When the (1 1 0) surface plane of Hf2FeCu in No. 225 (8.9-Å-thick slab) is calculated with HSE06, the magnetic moment per atom is 0.04 μB per atom.

When the (1 1 0) surface plane of Mn4FePtNi4 in No. 99 (4.1-Å-thick slab) is calculated with r2SCAN, the magnetic moment per atom is 2.32 μB per atom.

When the (11-20) surface plane of CsScMnBr6 in No. 149 (10.2-Å-thick slab) is calculated with HSE06, the magnetic moment per atom is 0.56 μB per atom.

When the (11-20) surface plane of EuAuAs in No. 194 (8.8-Å-thick slab) is calculated with HISS, the magnetic moment per atom is 2.33 μB per atom.